compound & space group & system & method & surface energy σ [J/m^2] \\
\hline
betaI-Li2CoSiO4(210) slab & - & top layer 2 Li, then 2 O & r²SCAN+U & 0.90 \\
LaAg2 & Imma & (101) surface, ending in 2 Ag over La & r²SCAN & 1.06 \\
G-La2Si2O7 & P21/c & (001) surface, ending in 2 O over La and SiO & r²SCAN & 1.41 \\
SrRh2Ge2 & I4/mmm & (103) surface, ending in Rh over Ge & r²SCAN & 1.12 \\
shimazakiite-4O (Ca2B2O5) & - & (100)-oriented surface, top layer CaO2 (out of Ca2BO4), then B, half a plane of O, BO (out of Ca2BO4), Ca2O3 (out of Ca2BO4), B, half a plane of O, CaBO2 (out of Ca2BO4) and Ca2BO4 & r²SCAN & 0.69 \\
Tm3Os & Pnma & (100) surface, ending in 2 Tm over Os & r²SCAN & 1.25 \\
PtSnTe(010) slab & Pca21 & top layer Te, then Pt & r²SCAN & 0.51 \\
Sc6SiS5 & C2/m & (10-1) surface, ending in Sc6SiS5 over Sc6SiS5 & r²SCAN & 0.69 \\
Pd7Se4(100) slab & P21212 & top layer Pd, then Se & r²SCAN & 0.96 \\
ZrTa3C4(100) slab & I4/mmm & top layer ZrTa3C4, then ZrTa3C4 & r²SCAN & 1.70 \\
MnCrO4 & Cmcm & (112) surface, ending in O over O, O and CrO & r²SCAN+U & 0.53 \\
FeHP2O7(001) slab & P21/c & top layer H, then Fe & r²SCAN+U & 0.70 \\
SrHfPt(103) slab & P4/nmm & top layer Sr, then HfPt & r²SCAN & 0.92 \\
PdAuBi2(10-10) slab & P-3m1 & top layer Bi, then PdAu & r²SCAN & 0.57 \\
AlAsO4(01-12) slab & P3121 & top layer O, then O & r²SCAN & 0.83 \\
BiRhS(100) slab & P213 & top layer BiS, then Rh & r²SCAN & 0.87 \\